{"compound": "rhombohedral Na2UTiO6", "space_group": "R3, #146", "method": "r2SCAN meta-GGA", "modulus of rigidity (G) [GPa]": 28.1, "elastic modulus (E) [GPa]": 75.3, "Poisson ratio (ν)": 0.34, "ρ_calc [g/cm³]": 5.31, "hydrostatic bulk modulus [GPa]": 66.0, "universal anisotropy": 2.3}
{"compound": "Y2MnRh4Ge3", "space_group": "P-4m2", "method": "r2SCAN meta-GGA", "Bader volume averaged over Y sites [Å³]": 15.3, "Bader volume averaged over Mn sites [Å³]": 12.7, "Bader volume averaged over Rh sites [Å³]": 20.6, "Bader volume averaged over Ge sites [Å³]": 16.5}
{"compound": "TaNbPd6", "space_group": "Pmm2", "method": "r2SCAN meta-GGA", "Drude plasma energy ħΩ_p [eV]": 3.82, "rms band velocity at the Fermi level [×10⁵ m/s]": 4.11, "electrical resistivity times electron MFP [×10⁻¹⁶ Ω m²]": 15.3, "minimum plasma frequency [eV]": 3.14, "largest principal value of ωp [eV]": 4.19, "product of bulk resistivity and mean free path (ρ0λ) along the optimal axis [×10⁻¹⁶ Ω m²]": 12.1}
{"compound": "monoclinic Sr2Pd2In", "space_group": "C2/c, #15", "method": "r2SCAN meta-GGA", "unscreened Drude plasma frequency ħω_p [eV]": 2.63, "lowest principal unscreened plasma frequency [eV]": 2.03, "ħω of the lowest plasmon [eV]": 6.85, "Q_LSP (−ε′/ε″) at 633 nm": 0.55, "solar-weighted absorptance of an optically thick sample [%]": 39, "visible light transmittance of a 10 nm film [%]": 40}